Simulation summary

WC gives barium titanium manganese oxide (Ba2TiMnO6) in Fm-3m (remark: not the ground state) a largest on-site spin moment of 2.519 μ_B.